Computed values

Q: What does non-spin-polarized r2SCAN+rVV10//rev-vdW-DF2 give for the O-transfer step from adsorbed CH2C(O)CHC(O)O to the Cu(111) surface, CH2C(O)CHC(O)O* → CH2C(O)CHCO* + O* (remark: the same calculation in rev-vdW-DF2 missed its lab check; these minima needn't be the lowest)?
A: The intrinsic forward barrier from the minimum immediately before the transition state is 1.300 eV and the reverse barrier height measured from the first local minimum past the saddle point is 0.212 eV.

Task: estimate the r2SCAN+rVV10 result for wurtzite-structure AlN alloyed with Y at 16.7% cation-site occupancy, Y atoms filling entire columns along c (σ = 0, Al40Y8N48 supercell, monodomain).
Answer: clamped-ion contribution to the piezoelectric constant e33 -0.46 C/m2, internal-strain contribution to the piezoelectric constant e33 2.15 C/m2 and clamped-ion C33 422 GPa

Q: What does optB88-vdW//rev-vdW-DF2 give for CNH2 adsorbed on Mo(110) (remark: the same calculation in rev-vdW-DF2 missed its lab check)?
A: The formation energy relative to CH4(g), NH3(g) and H2(g) is 0.45 eV.

Task: estimate the optB88-vdW//rev-vdW-DF2 result for an adlayer of CHC on N/Ti-terminated TiN(100) (1.07 nm² cell) (remark: not checked against measurements; at best metastable in rev-vdW-DF2; a forced packing, past saturation).
Answer: E_f per adsorbate at 11.2 nm⁻² (average, referenced to CH4(g) and H2(g)) 4.72 eV

Task: estimate the r²SCAN result for a boron–phosphorus defect pair (B_C–P_Si) in 3C-carborundum in F-43m (most stable geometry for each charge state) (remark: not checked against measurements).
Answer: lowest principal value of the elastic dipole tensor for q = +1, EF = E_VBM (positive = expansive) -2.2 eV, intermediate principal double-force moment of the defect (elastic dipole, positive = expansive), charge +1, Fermi level at the top of the valence band 5.6 eV and most positive principal value of the elastic dipole tensor for charge state +1, Fermi level pinned at the VBM (positive for an expansive defect) 6.8 eV

Q: What does PBE0-D3(BJ)/SMD//B3LYP-D4 give for the aqueous reaction H2O + W(O)2(OH)(OW(O)2(OH)) → W(O)2(OH)2 + W(O)2(OH)2 (undissociated molecules at 1 mol/L in pure water, no explicit solvent) (remark: checked against only a few measurements)?
A: The ΔG at 25 °C is 3.6 kJ mol⁻¹.

Task: estimate the r²SCAN result for an O atom (bonded to 2 In, 1 Ga and 1 Zn; 3.55 Å from the defect) at interstitial H (charge +1; as a hydroxyl; nearest metals Ga at 2.5 Å, Zn at 2.6 Å, Zn at 2.7 Å, In at 2.7 Å and Zn at 3.1 Å) in InGaZnO4 in the amorphous phase (remark: such values missed their lab check; a learned potential made the glass).
Answer: ¹⁷O quadrupole coupling C_Q (eQV_zz/h) 3.77 MHz and asymmetry parameter η of the electric field gradient tensor 0.72

Q: What does HISS give for Li on Hf's site in monoclinic HfO2 in P21/c (net spin 1 μB at charge 0 and 0 μB at charge -1) (remark: such values missed their lab check)?
A: The ΔE_rel at q = 0, initial geometry q = -1 is 1.68 eV, the Huang–Rhys factor on the q = 0 potential energy surface, starting from the q = -1 structure is 48, the effective harmonic phonon energy of the q = 0 potential energy curve in the 0/-1 configuration coordinate diagram is 31 meV, the ΔE_rel at q = -1, initial geometry q = 0 is 1.75 eV, the Huang–Rhys factor on the q = -1 potential energy surface, starting from the q = 0 structure is 51 and the effective harmonic phonon energy of the q = -1 potential energy curve in the 0/-1 configuration coordinate diagram is 31 meV.

Task: estimate the LAK on r2SCAN geometries result for an In atom (neighbours O at 2.10, 2.17, 2.21, 2.23, 2.28 and 2.31 Å; H at 2.30 Å; nearest metal Zn at 3.03 Å; 2.3 Å from the defect) at interstitial H (charge 0; as H on metal; nearest metals Zn at 1.7 Å, Zn at 1.8 Å, In at 2.3 Å, In at 2.7 Å and Zn at 3.5 Å) in amorphous indium-zinc oxide (1:2 In:Zn) (remark: a learned potential made the glass; this form is never the stable one in HSE06).
Answer: l = 0 component of the spin population in the atom's PAW augmentation sphere -0.003 electrons, p contribution to the atom's net spin in its projector augmented-wave (PAW) sphere -0.002 electrons and l = 2 spin population in the atom's PAW augmentation sphere 0.001 electrons

Task: estimate the B3LYP-D4/C-PCM result for the aqueous cleavage of the Ge-O bond of Ge(OGeH3)(OH)2-OGeH3 (a cluster model of GeO2) by HF (3 further explicit waters, etchant at 1 mol/L, associative path) (remark: this method missed its lab check).
Answer: Gibbs free energy rise ΔG (25 °C, between the two barrier-defining points of ωB97M-V) 43.1 kJ mol⁻¹

Task: estimate the LAK on r2SCAN geometries result for an O atom (bonded to 2 In and 2 Zn; 3.72 Å from the defect) at interstitial H (charge -1; as a hydroxyl; nearest metals Zn at 2.5 Å, In at 2.7 Å, Ga at 2.8 Å, In at 2.8 Å and In at 3.0 Å) in amorphous indium gallium zinc oxide with an atomic ratio of In:Ga:Zn = 1:3:2 (remark: such values missed their lab check; a learned potential made the glass; metals trap two of the electrons, and in HSE06 such forms are almost never as stable as charge +1; includes a lasting rearrangement of the glass).
Answer: ¹⁷O quadrupole coupling C_Q (eQV_zz/h) 2.38 MHz

Task: estimate the r2SCAN on HSE06 geometries result for carbon at the oxygen position (C_O) in wurtzite zinc monoxide in P63mc (charge -1, spin 1/2, about C1 symmetry, nucleus: C with 4 Zn at 1.95 to 1.97 Å, part of the defect and with the most spin) (remark: in a test radical the isotropic part was over 25% off the all-electron value).
Answer: isotropic ¹³C hyperfine coupling constant 96.4 MHz and ¹³C anisotropic hyperfine parameter b (A∥ = a + 2b) 53.5 MHz

Q: What does DFT-LDA give for wurtzite Zn0.67Mg0.33O with Ge on 2.08% of the cation sites and compensating vacancies on 2.08% of the cation sites (stress-free, one quasi-random Zn30Mg16GeO48 cell, single domain) (remark: not checked against measurements)?
A: The stiffness matrix element C11 is 201 GPa, the stiffness matrix element C12 is 120 GPa, the stiffness matrix element C13 is 104 GPa, the stiffness matrix element C33 is 180 GPa and the stiffness matrix element C44 is 40 GPa.

Task: estimate the B3LYP-D4/C-PCM with 12 explicit outer waters result for [Fe(C2H3N3)(H2O)5]3+ in water (octahedral, sextet, ligand bound by 1 ring N, protonated at ring N; ligand, in any protonation state: 1,2,3-triazole).
Answer: mean Fe–N_ring bond distance 2.137 Å, mean Fe–O(water) bond distance 2.034 Å, number of H-bonds donated by the solute to the outer waters 11 and number of H-bonds accepted from outer-shell waters 1

Q: What does transition-state theory on r2SCAN+rVV10 give for the reaction O-H* + RuCpEt(CO)2 → O-Ru(C5H5)(CO)2* + C2H6 (RuCpEt(CO)2 = dicarbonyl(cyclopentadienyl)(ethyl)ruthenium) on hydroxylated (-111) surface of monoclinic ZrO2, with 4.5 bridging OH groups per nm² (at a gas pressure of 10 Pa, in a 1.33 nm² simulation cell) (remark: this method missed its lab check on sticking probabilities; the saddle may be that of another motion; with estimated vibrations)?
A: The log10 of the pre-exponential factor for the reaction from the adsorbed state in s⁻¹ at 250 °C is 13.9 and the log10 of the surface reaction rate constant relative to the adsorbed state, k in s⁻¹, T = 250 °C is -3.2.

Q: What does GGA-PBEsol give for interstitial O at the (101) twin boundary in C54 TiSi2 (area per solute 0.80 nm², axis convention a < b < c) (remark: not checked against measurements)?
A: The Rice-Wang strengthening energy per solute atom (positive = strengthening, negative = embrittling), solute in its most stable site on either fracture surface is -2.79 eV.